DFT results

TS of W-O bond scission in WO2(OH)-OWO2OH (WO3 cluster model) via acid hydrolysis by H3O⁺ in aqueous solution, 3 further explicit waters, etchant at 1 mol/L, hydrolysis; at this point: W-O breaks
functional: ωB97M-V/SMD//B3LYP-D4
leaving-oxygen IAO charge: -0.68 e